- antimony substituted on an Si site at the coincidence interface of tetragonal MoSi2(110) with titanium(0001), on the most compressed Si site, 1 solute/0.71 nm², 4:9 surface cells, twisted by 0.1°, Ti strained by 2.8% and 2.5% in plane: DFT (r2SCAN) (remark: not checked against measurements; an idealized interface, with no sites tried inside the Ti; a lower structure may exist; a lower, rearranged form isn't counted) bulk-to-segregation-site energy difference for the solute, substitutional in bulk MoSi2 as reference (negative = exothermic segregation) -0.05 eV
- subsurface interstitial N under the Ni/Si-terminated NiSi(010) surface, axes b < a < c, the most weakly bound atom of an adsorbed layer of 5.2 N atoms/nm² (3 per cell), with the others left on the surface, most stable site up to 2.15 Å deep: BEEF-vdW on rescaled rev-vdW-DF2 geometries (remark: the same calculation in rev-vdW-DF2 missed its lab check on pure metals) energy relative to the N adatom 2.26 eV
- a-In-Zn-O (cation ratio In:Zn = 2:1), O atom (bonded to 3 In and 1 Zn; to 2 In and 1 Zn without the defect; 3.61 Å from the defect) at an O vacancy holding two H (charge +2; as one H on metal and a hydroxyl; the missing O was bonded to 2 In and 2 Zn; nearest metals Zn at 2.2 Å, In at 2.2 Å, Zn at 2.3 Å, In at 2.6 Å and In at 2.9 Å): LAK on r2SCAN geometries (remark: such values missed their lab check; a learned potential made the glass; includes a lasting rearrangement of the glass) ¹⁷O quadrupole coupling C_Q (eQV_zz/h) 3.22 MHz
- HfZrO4 in Pc, La on Zr's site next to N on O's site, polar orthorhombic phase, Hf and Zr in alternate (001) planes, charge +1, spin 1/2, on the O site with 2 Hf and 2 Zr at a mean 2.19 Å, about C1 symmetry, nucleus: Hf with 7 O at 1.99 to 2.45 Å and 1 N at 2.14 Å, 2.14 Å from the atom with the most spin: hybrid DFT (HSE06) (remark: the isotropic part lacks core polarization) ¹⁷⁷Hf isotropic hyperfine parameter a_iso -17.3 MHz, ¹⁷⁷Hf anisotropic hyperfine parameter b (A∥ = a + 2b) -0.44 MHz
- (100) face of MgO with no adsorbed species, one impact of a neutral 25 eV H atom, incident along the normal, aimed at a point 0.1 Å from the highest Mg atom, on a line that passes 0.10 Å from Mg at the top and 0.09 Å from O 2.1 Å below the top, slab at 0 K, depths below the host's highest atom, negative above it: r2SCAN molecular dynamics (remark: the pseudopotentials make the closest collision's repulsion too high; one trajectory, not a mean) kinetic energy of the substrate at t = 0.1 fs 0.00 eV, kinetic energy of the substrate at t = 1 fs 0.00 eV, kinetic energy of the substrate at t = 1.9 fs 0.00 eV, kinetic energy of the substrate at t = 2.9 fs 0.00 eV, kinetic energy of the substrate at t = 3.9 fs 0.07 eV, kinetic energy of the substrate at t = 4.4 fs 0.76 eV
- hafnon (HfSiO4), nearest-neighbor N_O–v_O pair, charge +3, atom: N with 1 O at 1.57 Å, 1 Si at 1.81 Å and 2 Hf at 2.24 to 2.34 Å, part of the defect: DFT (r2SCAN) net Bader charge on N in the ground state -1.11 e
- cleavage of C2H2* into CHC* and H* on CsCl-structured RuSi(110) with Ru/Si termination and 14.4 preadsorbed Si per nm², A = 0.97 nm²: harmonic transition-state theory on rev-vdW-DF2 (remark: this method missed its lab check on clean surfaces' barriers; the surface itself rearranges; an adsorbed state may be short-lived; the barrier may be too high, as the path starts above the reactants' lowest state; the barrier may be too low, as DFT didn't follow the whole path) 200 °C forward rate constant, log10(k/s⁻¹) -4.9, 300 °C forward rate constant, log10(k/s⁻¹) -1.7, 400 °C forward rate constant, log10(k/s⁻¹) 0.5
- a Ga dangling bond (backed by three N) near the interface of SiO2 on the polar faces of Al0.25Ga0.75N, 0.6 Å into the Al0.25Ga0.75N from interface 1, the metal face, (0001), of Al0.25Ga0.75N against SiO2, total charge 0, reaction: Ga• + H2 → Ga-H + H: hybrid DFT (HSE06) (remark: one path at one site in one model; not checked against measurements) E(separated products) − E(separated reactants) 1.21 eV
- HCOOH(ad) → COOH(ad) + H(ad) on Cp/Ir(211) (Cp precoverage 1.6 × 10¹⁴ cm⁻²), A = 1.82 nm²: harmonic transition-state theory on r2SCAN+rVV10//rev-vdW-DF2 (remark: the same calculation in rev-vdW-DF2 missed its lab check on clean surfaces' barriers; any barrier to entering the layer is left out) log10(reaction probability per collision from the gas) at 300 °C, site blocking by the layer ignored 0.0
- α-Al2O3 in R-3c, C on Al's site, net spin 1 μB at charge -2 and 2 μB at charge -3: HISS (remark: one charge is never the lowest (negative U); the spin is unsure; such values missed their lab check) spectral width of the emission at T = 0 K (h⁺ capture, initial q = -3) 0.75 eV
- wurtzite GaN with 16.7% In on the cation sublattice, (0001) epitaxial film, +2% biaxial strain, alloy modeled by one Ga40In8N48 SQS, polarization reversal of 48 formula units along the lowest path found without constraints: HSE06 on r2SCAN+rVV10 geometries theoretical E_gap (at the transition state) 2.37 eV
- (0001)-oriented β-Si3N4 with 6.0 NH2 and 6.0 NH surface species per nm², band of the C-C stretch of CH3 bonded to C (mixed with the N-C stretch of CH2 bonded to C and N; Si-N stretch of NH bonded to Hf and Si; the lower in wavenumber of 2 such; 2 modes per cell) at the reacting site after the step N-H* + Hf(NEtMe)4 → N-Hf(NEtMe)3* + HNEtMe, simulation cell of 1.5 nm²: rev-vdW-DF2 (remark: the product may have lower forms) d_avg of the bonds involved in the stretching mode 1.534 Å
- Si(110), with one H on each top Si atom, recoil ejection of H from the surface, kick 50° from the outward normal at a random open azimuth to the H atom, which has 1 H-Si bond to the surface and is outermost, 1.25 nm² cell at 0 K: DFT (r2SCAN) bond length d_H–Si to the substrate before the impulse 1.49 Å, QTAIM charge of the kicked H atom prior to the kick -0.61 e
- Ni2Si in Pnma, vacancy-mediated migration of zinc, Ni-substitutional, in a pair with V_Ni, axes chosen so that c > a > b: optB86b-vdW on r2SCAN geometries (remark: the same calculation in r2SCAN missed its lab check) Ea for diffusion at constant cv 0.98 eV
- monoclinic HfO2 in P21/c, nearest-neighbor Lu_Hf–W_Hf pair, charge 0, spin 1/2, about C1 symmetry, nucleus: W with 7 O at 1.92 to 2.22 Å, part of the defect and with the most spin: PBEsol on HSE06 geometries Voronoi atomic spin population ρ 0.688 electrons
- the gas-phase protolysis Zr(NH2)2F2 + NH3 → Zr(NH2)3F + HF: collision-limit rate theory on ωB97M-V//ωB97X-D3(BJ) (remark: this method missed its lab check on rates; no saddle was found, and the real rate may be far lower) log10 of an upper limit on the rate constant (cm³ molecule⁻¹ s⁻¹) at 100 °C in the high-pressure limit -26.0, log10 of an upper limit on the rate constant (cm³ molecule⁻¹ s⁻¹) at 200 °C in the high-pressure limit -22.4, log10 of an upper limit on the rate constant (cm³ molecule⁻¹ s⁻¹) at 300 °C in the high-pressure limit -20.1, log10 of an upper limit on the rate constant (cm³ molecule⁻¹ s⁻¹) at 400 °C in the high-pressure limit -18.5
- bare (100)-oriented copper surface, ordered monolayer of the carboxylic acid C13H10O2 (R-COOH → RCOO* + ½ H2, R = biphenyl-4-yl), 3.94 × 10¹⁴ molecules/cm², 2 per cell: rev-vdW-DF2 (remark: this kind of calculation missed its lab check) ML thickness (top atom of uncoated substrate to top atom of film, leaving out H) 10.7 Å
- Os in P63/mmc, under uniaxial tension along [2-1-10], all other stress components relaxed: DFT (r2SCAN) true stress in tension at 1% strain 6.50 GPa, true stress in tension at 2.5% strain 15.0 GPa, true stress in tension at 5% strain 26.3 GPa, true stress in tension at 7.5% strain 34.5 GPa, true stress in tension at 10% strain 39.3 GPa, true stress in tension at 12.5% strain 40.5 GPa
- baddeleyite (ZrO2), Nb_Zr, total magnetization (μB): 1 for q = 0, 2 for q = -1: DFT (r2SCAN) generalized coordinate change ΔQ, charge states 0/-1 1.22 amu^½ Å, maximum atomic displacement between charge states 0 and -1 0.10 Å
- CH3 adsorbed on Si-terminated NiSi2(111) precovered with 3.5 CH3 per nm², A = 1.15 nm²: RPBE//rev-vdW-DF2 (remark: the same calculation in rev-vdW-DF2 missed its lab check on clean surfaces) energy of adsorption (negative = exothermic) -2.09 eV, ΔΔE_ads vs. clean surface (positive = weaker binding) 0.20 eV
- N on O's site near the interface of amorphous HfO2 on amorphous In3GaZn2O8, 6.4 Å into the amorphous In3GaZn2O8 from interface 1, at a site bonded to 1 Ga + 2 In + 1 Zn: hybrid DFT (HSE06) (remark: one site in one model; a metastable level; includes a wider rearrangement of the stack; this method missed its lab check; includes rebonding) Franck–Condon (vertical) transition level from charge +3 to +2, above Ev of a-In3GaZn2O8 2.62 eV, reorganisation energy released in charge state +2 after vertical charge transition from +3 1.47 eV, Franck–Condon (vertical) transition level from charge +2 to +3, above Ev of a-In3GaZn2O8 -0.04 eV, reorganisation energy released in charge state +3 after vertical charge transition from +2 1.19 eV, offset ΔQ of the potential energy minima in the configuration coordinate diagram, +3/+2 4.8 amu^½ Å
- SiO2(101) (α-cristobalite, 4.9 single silanols/nm²), reaction O-Si(SiCl3)Cl2* + H2O → O-SiCl2(OH)* + SiHCl3 (co-reactant's ligand exchange; following O-H* + Si2Cl6 → O-Si(SiCl3)Cl2* + HCl; the grafted Si is bonded to one O of the surface; SiCl3 = trichlorosilyl), simulation cell of area 1.63 nm²: transition-state theory on rev-vdW-DF2//r2SCAN+rVV10 (remark: r2SCAN+rVV10 missed its lab check on barriers; a higher saddle may lie on the way; other bonds change too) log10 surface reaction rate constant (s⁻¹, from the adsorbed state, 300 °C) -1.7, log10 surface reaction rate constant (s⁻¹, from the adsorbed state, 400 °C) 0.4
- a-In-Zn-O (cation ratio In:Zn = 1:5), O atom (bonded to 1 In and 2 Zn at 1.95 to 2.06 Å), pristine, quenched model 4: HSE06 on r2SCAN geometries (remark: such values missed their lab check; a learned potential made the glass) ¹⁷O quadrupole coupling C_Q (eQV_zz/h) -3.42 MHz
- (Mg, Nb)-codoped t-Hf0.5Zr0.5O2 (P42/nmc) with dopants on 6.25% and 12.5% of cation sites, respectively, σ = 0, single SQS configuration, Hf13Zr13Nb4Mg2O64: DFT (r2SCAN) (remark: not checked against measurements; the tetragonal cell is distorted, and is tetragonal only on average) shortest lattice parameter of the pseudocubic cell 5.057 Å, bpc (apc ≤ bpc ≤ cpc) 5.065 Å, longest pseudocubic lattice constant 5.231 Å